Calculated properties

Task: estimate the r2SCAN+SOC result for Fr2ZrS3 (Cmcm).
Answer: spin splitting of the valence band 0.00 meV, linear-in-k valence-band spin-splitting parameter 0.00 eV Å, energy separation of the spin-split conduction bands 0.00 meV and k-linear conduction-band spin-splitting coefficient 0.00 eV Å

Task: estimate the r²SCAN result for FeIr4Al5 (P4/mmm).
Answer: worst-axis resistivity scaling figure of merit ρ_0 × λ 35.1 ×10⁻¹⁶ Ω m²

Task: estimate the r²SCAN result for Ba3Sr2 (R-3m).
Answer: shear modulus 4.2 GPa, Young modulus 11.0 GPa, Poisson ratio (ν) 0.30, mass per unit volume 3.03 g/cm³, bulk modulus B 9.3 GPa and universal anisotropy factor A_U 8.1

Task: estimate the r2SCAN+rVV10 result for C24H27N3O8SZn (P1).
Answer: electron DOS effective mass 7.5 mₑ, conduction band effective density of states N_c at room temperature 5.1e+20 per cm³, E_CB2 − E_CB1 1.38 eV, m_h* 14 mₑ, hole DOS effective mass 9.8 mₑ and N_V (300 K) 7.7e+20 per cm³

Task: estimate the r2SCAN shifted to the HSE06 gap result for RbCaScF6 (Imma).
Answer: refractive index for 589 nm light polarised parallel to the a-axis 1.41, RI at 589 nm (along b) 1.39 and RI at 589 nm (along c) 1.40

Q: What does r2SCAN+rVV10 give for BaLa2S4 (I-42d)?
A: The E_f is -2.5 eV atom⁻¹.

Task: estimate the r²SCAN result for Ba2RhAu (P21/m).
Answer: Ba 5d partial density of states at the Fermi level per eV per Ba atom 0.11, Rh 4d partial density of states at the Fermi level per eV per Rh atom 0.17 and Au 5d partial density of states at the Fermi level per eV per Au atom 0.022

Task: estimate the r²SCAN result for ScCu8 (I4/mmm).
Answer: E_f 0.0 eV atom⁻¹

Task: estimate the r2SCAN+rVV10 result for PtAgBi6 (R-3).
Answer: CIELAB lightness L* 87, a* value 1, b* (CIELAB color) 2 and CIELAB chroma C* 2

Task: estimate the r2SCAN+SOC result for rhombohedral caesium lead fluoride.
Answer: spin splitting of the valence band 31 meV, linear-in-k valence-band spin-splitting parameter 0.42 eV Å, energy separation of the spin-split conduction bands 270 meV and k-linear conduction-band spin-splitting coefficient 1.4 eV Å

Q: What does r2SCAN+rVV10 give for Ni2VSe3 (P21/m)?
A: The electronic DOS at the Fermi energy is 0.49 per eV per atom.

Task: estimate the r²SCAN result for Mn2PtAl (I-4m2).
Answer: E_f -0.6 eV atom⁻¹

Q: What does r2SCAN+rVV10 give for C3H4N6O (P21/c)?
A: The C11 is 28.3 GPa, the C12 is 10.8 GPa, the C13 is 9.3 GPa, the C22 is 24.8 GPa, the C23 is 13.7 GPa and the C33 is 21.7 GPa.

Q: What does r2SCAN shifted to the HSE06 gap give for Li3ErY2Se6 (C2/m)?
A: The refractive index at 589 nm normal to the ab plane is 2.52, the refractive index for 589 nm light polarised parallel to the a-axis is 2.66 and the RI at 589 nm (along b) is 2.66.

Task: estimate the r²SCAN result for La3Pd2Sn4 (C2/m).
Answer: ε′(633 nm) 4.2 and imaginary part of the dielectric function at 633 nm 18

Task: estimate the r2SCAN+U result for Ba4YU3O12 (C2/m).
Answer: formation energy relative to the convex hull 17 meV per atom and mass per unit volume 7.51 g/cm³

Q: What does r²SCAN give for TiVWMo3 (P21/m)?
A: The atomic volume is 15 A^3/atom.

Q: What does r²SCAN give for L12 CrPt3?
A: The ε″ (interband, 3 eV) is 17 and the ε″ (interband, 5 eV) is 6.4.

Q: What does r2SCAN+rVV10 give for C6H8NO3P (P21)?
A: The average volume of carbon atoms by Bader partitioning is 11.1 Å^3, the average volume of hydrogen atoms by Bader partitioning is 4.2 Å^3, the average volume of phosphorus atoms by Bader partitioning is 3.4 Å^3, the average volume of oxygen atoms by Bader partitioning is 18.2 Å^3 and the average volume of nitrogen atoms by Bader partitioning is 14.0 Å^3.

Q: What does r²SCAN give for Mg3NiIn3Ge2 (P-62m)?
A: The E_f is -0.1 eV atom⁻¹.

Task: estimate the r²SCAN result for BaPtIn3 (I4mm).
Answer: computed bandgap 0.0 eV

Task: estimate the r²SCAN result for Y2Ga6Al (P-3m1).
Answer: number of 4d electrons per yttrium atom in filled states 2.2, occupied Y 4d band center relative to the Fermi level -2.63 eV, number of 4s electrons per gallium atom in filled states 1.0, occupied Ga 4s band center relative to the Fermi level -6.64 eV, number of 4p electrons per gallium atom in filled states 2.1 and occupied Ga 4p band center relative to the Fermi level -3.73 eV

Q: What does r²SCAN give for Pd3Se (Cmcm)?
A: The CIELAB lightness L* is 80, the a* value is -2, the b* (CIELAB color) is 3 and the CIELAB chroma C* is 4.

Q: What does r²SCAN give for Ca3PtGa3Si2 (P-62m)?
A: The average volume of calcium atoms by Bader partitioning is 13.2 Å^3, the average volume of platinum atoms by Bader partitioning is 27.2 Å^3, the average volume of gallium atoms by Bader partitioning is 18.4 Å^3 and the average volume of silicon atoms by Bader partitioning is 27.7 Å^3.